DFT results

KRbAl2S4 [Pm] / HSE06 / average distance d_avg from Rb to the 12 nearest atoms: 3.780 angstrom / average distance d_avg from K to the 12 nearest atoms: 3.794 angstrom
monoclinic CsRbK₂Cd₄As₄ [C2/m] / PBEsol / average distance d_avg from Rb to the 12 nearest atoms: 3.808 angstrom / average distance d_avg from Cs to the 12 nearest atoms: 3.817 angstrom